DFT results

We ran PBE on the tin oxide SnO (#31) (remark: doubtful: it includes the strain energy of another functional's geometry) and found that its structural energy difference relative to the Cmc21 form is -51.79 meV atom⁻¹.